First-principles data

- FeGeOSe [Pca21]: r2SCAN+rVV10 nearest-neighbour Fe–O distance 1.93 Å, nearest-neighbour Ge–O distance 2.01 Å, nearest-neighbour Fe–Se distance 2.51 Å
- hexagonal Ni₂NbSb [P6₃/mmc, No. 194]: r²SCAN nearest-neighbour Ni–Ni distance 2.41 Å, nearest-neighbour Ni–Sb distance 2.52 Å, nearest-neighbour Ni–Nb distance 2.68 Å
- cubic Rb₂NaVCl₆ [Fm3̄m, No. 225]: r2SCAN+U+rVV10 nearest-neighbour V–Cl distance 2.38 Å, nearest-neighbour Na–Cl distance 2.67 Å, nearest-neighbour Rb–Cl distance 3.58 Å
- Mg6AgSn [P4/mmm]: r²SCAN nearest-neighbour Mg–Ag distance 3.04 Å, nearest-neighbour Mg–Mg distance 3.04 Å, nearest-neighbour Mg–Sn distance 3.09 Å